Q: What does r²SCAN give for the (10-10) surface of Ti6PtGe2 (P-62m) (18.6 Å film)?
A: The work function is 4.1 eV.

Q: What does GGA-PBEsol give for the (100) surface of Cd1 K2 Si1 Te4 (I-42m, no. 121) (film thickness 12.7 Å)?
A: The ionization potential is 5.3 eV.

Q: What does GLLB-SC give for a 2D slab of Mo1 S4 Te4 W3 (Cm, no. 8) (1 ML)?
A: The calculated smallest direct gap is 1.854 eV.

Q: What does MACE-MPA-0 (machine-learned potential) give for intermetallic Hf3TiAu4 (Fmm2, no. 42) (remark: doubtful: the cell and its end members may not have kept one structure)?
A: The energy of mixing from TiAu and HfAu in the Pmma structure is 4.891 meV/atom.

Task: estimate the HSE06+D3 result for a 2D slab of LaTlI (lanthanum thallium iodide) (P-3m1, no. 164) (1 ML).
Answer: electron affinity 3.5 eV

Q: What does HSE give for Bi1 O1 Sb1 Sr4 (Cmcm, no. 63)?
A: The calculated band gap is 1.5 eV.

Q: What does r2SCAN+D3(BJ) give for Ga at the Hg position (GaHg) in Ag2 Ge1 Hg1 Se2 Te2 (C2, no. 5) (1/4 substitution) (remark: doubtful: it includes the strain energy of another functional's geometry)?
A: The substitution energy is -0.1 eV.

Task: estimate the r²SCAN result for the (001) surface of NbGe (niobium germanide) (P213, no. 198) (film thickness 10.2 Å).
Answer: density of states within about 0.2 eV of the Fermi level 0.438 states/eV per atom

Task: estimate the HISS result for Ag at the Fe position (AgFe) in Co2FeSi (cobalt iron silicide) (Fm-3m, no. 225) (1/8 substitution).
Answer: density of states within about 0.4 eV of the Fermi level 0.205 states/eV per atom, spin polarisation near the Fermi level 4.90 %, net spin moment of the cell 42.75 μB and largest spin moment on one atom 3.328 μB

Task: estimate the HSE result for Fe at the Ni position (FeNi) in intermetallic Sc2Ni (Fd-3m, no. 227) (1/8 substitution).
Answer: calculated gap between filled and empty levels 0.000 eV

Q: What does r2SCAN+D3(BJ) give for a 2D slab of Cl1 Cu1 Se2 (P21/c, no. 14) (layer count 3)?
A: The cleavage energy is 0.3 J/m².

Task: estimate the GGA-PBEsol result for O1 Si1 Y1 (R-3m, no. 166).
Answer: elastic constant C13 58.75 GPa, elastic constant C33 193.7 GPa, elastic constant C44 74.35 GPa, Poisson's ratio (Hill average) 0.246, longitudinal speed of sound in a polycrystal 6.855 km/s and transverse speed of sound in a polycrystal 3.976 km/s